Computed values

r²SCAN run on BaBr2 [P31m], neutral Br vacancy (11-fold site), 27-atom cell, Br-rich finished: E_f = 4.40 eV
SOGGA run on Zn3YMg3 [P63/m], neutral Y vacancy (V_Y), 28-atom supercell, referenced to the pure elements finished: E_f = 2.20 eV
SOGGA run on SnSSe [R3m], neutral Se vacancy (V_Se) (site 1 of 2), 24-atom supercell, referenced to the pure elements (remark: doubtful: it includes the strain energy of another functional's geometry) finished: E_f = 1.21 eV
r2SCAN+D4 run on ordered Ga0.75Al0.25As [P21], neutral Ga antisite on the As site (Ga_As) (site 4 of 4), 64-atom supercell, referenced to the pure elements (remark: doubtful: it includes the strain energy of another functional's geometry) finished: E_f = 1.57 eV
HSE run on YLa2MgO [P4/mmm], neutral La vacancy (V_La), 30-atom supercell, referenced to the pure elements (remark: doubtful: it includes the strain energy of another functional's geometry) finished: E_f = 1.78 eV
r²SCAN run on Ni20Fe3B6 [Fm-3m], neutral Ni vacancy (V_Ni) (3-fold site), 29-atom supercell, referenced to the pure elements finished: E_f = 1.82 eV
BEEF-vdW run on YIr3 [C2/m], neutral H interstitial, 36-atom cell, Y-rich (remark: doubtful: it includes the strain energy of another functional's geometry) finished: E_f = 0.69 eV
r²SCAN run on FeBaP [P4/nmm], neutral P vacancy (V_P), 24-atom supercell, referenced to the pure elements (remark: doubtful: the cell isn't fully relaxed) finished: E_f = 2.93 eV
MACE-MPA-0 (machine-learned potential) run on Co3Fe5B8 [Pm], neutral Fe vacancy (V_Fe) (site 3 of 5), 32-atom supercell, referenced to the pure elements finished: E_f = 1.69 eV
r2SCAN+D3(BJ) run on AuPdCa [C2/m], neutral Pd vacancy (V_Pd), 36-atom supercell, referenced to the pure elements (remark: doubtful: it includes the strain energy of another functional's geometry) finished: E_f = 1.90 eV
GGA-PBEsol run on WN [Pm-3m], neutral H at an interstitial site (H_i), nitrogen-rich, 48 atoms/cell finished: E_f = 0.43 eV
r2SCAN+D3(BJ) run on ordered Cd0.6Zn0.4Te [I-4m2], neutral Zn antisite on the Te site (Zn_Te) (site 3 of 3), 30-atom supercell, referenced to the pure elements (remark: doubtful: it includes the strain energy of another functional's geometry) finished: E_f = 3.51 eV